Simulation summary

4H-SiC in P63mc, Mg on Si's site next to S on C's site, 4H polytype, charge +1, C3v symmetry by r2SCAN => Mg–C separation averaged over 3 neighbours of the defect's magnesium atom (96-site supercell, single-k-point sampling) 2.039 Å, net integrated spin magnetization 1 Bohr magnetons